DFT results

According to LDA, rhombohedral PbHf4C3Ge2 (R3m, No. 160) (pressure: 6 GPa) has a near-Fermi-level density of states (DOS, window half-width ≈ 0.2 eV) of 0.425 states/eV per atom. According to LDA, GeSiCSn (Pmm2) (at 8 GPa) has a near-Fermi-level density of states (DOS, window half-width ≈ 0.2 eV) of 0.246 states/eV per atom and a Fermi velocity averaged over the Fermi surface of 8.753 10⁵ m/s. According to PBE+SOC, Pd has a near-Fermi-level density of states (DOS, window half-width ≈ 0.2 eV) of 2.172 states/eV per atom, a Fermi velocity averaged over the Fermi surface of 2.656 10⁵ m/s, a Hill-averaged shear modulus G_H of 43.09 GPa, a Young's modulus E in the Hill approximation of 118.9 GPa, an elastic constant C11 of 192.6 GPa and an elastic constant C12 of 151.6 GPa. In experiments on Pd (Fm-3m), the shear modulus is 43.6 GPa (fcc, 298 K, annealed), the Young's modulus is 121 GPa, the C11 is 227 GPa (cubic, single crystal, 298 K, adiabatic) and the C12 is 177.1 GPa (single crystal, 293 K, ultrasonic). According to LDA, a two-dimensional crystal of GaSb (remark: doubtful) has a near-Fermi-level density of states (DOS, window half-width ≈ 0.2 eV) of 0.239 states/eV per atom. According to r2SCAN, AgCuSnBi (P3m1) has a near-Fermi-level density of states (DOS, window half-width ≈ 0.2 eV) of 0.360 states/eV per atom and a Fermi velocity averaged over the Fermi surface of 8.972 10⁵ m/s. At the PBEsol level, monoclinic FeCo2Pd (C2/m, No. 12) shows a near-Fermi-level density of states (DOS, window half-width ≈ 0.2 eV) of 1.087 states/eV per atom, a Fermi velocity averaged over the Fermi surface of 2.745 10⁵ m/s, a spin polarization near E_F of -74.97 % and a largest atomic spin magnetic moment of 2.752 μB. At the r2SCAN level, half-Heusler NiMnSb (F-43m) (at 10 GPa) shows a near-Fermi-level density of states (DOS, window half-width ≈ 0.2 eV) of 0.206 states/eV per atom, a Fermi velocity averaged over the Fermi surface of 9.513 10⁵ m/s, a spin polarization near E_F of 94.01 % and a largest atomic spin magnetic moment of 3.786 μB. In the lab, NiMnSb (half-Heusler, F-43m) at ambient pressure shows an ordered moment of 3.85 μB (for Mn, spin moment only, XMCD sum rules). At the RPBE level, cubic InS (F-43m, No. 216) shows a near-Fermi-level density of states (DOS, window half-width ≈ 0.2 eV) of 0.583 states/eV per atom and a Fermi velocity averaged over the Fermi surface of 4.599 10⁵ m/s. According to PBEsol, TiVO4 (I-4m2) (-2.4% biaxial strain in the (110) plane) has a near-Fermi-level density of states (DOS, window half-width ≈ 0.2 eV) of 0.492 states/eV per atom, a spin polarization near E_F of 86.06 %, a largest atomic spin magnetic moment of 0.674 μB, an energy difference ΔE with respect to the unstrained lattice of 8.305 meV atom⁻¹ and an average of the two in-plane principal stresses (tension taken as positive) of -5.183 GPa. According to PBE, cubic Sr2CuWS6 (Fm-3m, No. 225) has a near-Fermi-level density of states (DOS, window half-width ≈ 0.2 eV) of 0.486 states/eV per atom. According to PBE, tetragonal NaZn2In2 (I4/mmm, No. 139) has a near-Fermi-level density of states (DOS, window half-width ≈ 0.2 eV) of 0.325 states/eV per atom. At the PBEsol level, orthorhombic LuYNi2In (Amm2, No. 38) shows a near-Fermi-level density of states (DOS, window half-width ≈ 0.2 eV) of 0.550 states/eV per atom.